First-principles data

| Crystal | Case | Functional | Remark | Principal component of the sodium-23 hyperfine interaction closest to zero [MHz] | A(²³Na) principal component of intermediate magnitude [MHz] | Largest-magnitude principal value of the ²³Na hyperfine tensor [MHz] |
|---|---|---|---|---|---|---|
| rock-salt magnesium monoxide | substitutional boron on the magnesium site next to substitutional sodium on the magnesium site, charge +1, spin 1/2, about C1 symmetry, nucleus: Na with 6 O at 2.20 to 2.28 Å, part of the defect, 2.27 Å from the atom with the most spin | HSE06 | the isotropic part lacks core polarization | 2.57 | -4.81 | -4.87 |